DFT results

1. SnSiO4 (space group Immm): rigid-ion Morse (force field) atomic volume 10 Å³/atom
2. hexagonal TaNbC2 (tantalum niobium carbide) (space group P-6m2, no. 187), (11-20) slab, slab thickness = 6.2 Å: PW91 density of electronic states g(E) within roughly 0.2 eV on either side of the Fermi level 0.606 states/eV per atom
3. tetragonal Tl2NiSnTe4 (thallium nickel tin telluride) (space group I-42m, no. 121), (100) slab, slab thickness = 12.5 Å: PET-OMat-S (machine-learned potential) specific surface energy 0.1 J/m²
4. rhombohedral InGaS3 (indium gallium sulfide) (space group R3c, no. 161): PBEsol frequency of the lowest Γ-point optical mode (negative values denote imaginary frequencies) 67.49 cm-1